Simulation summary

Task: estimate the r²SCAN result for orthorhombic BaCoN in Pbcm.
Answer: net moment 0.00 μB per atom

Task: estimate the r²SCAN result for orthorhombic SrZnS2 in Pmn21.
Answer: volume 23.8 Å³ per atom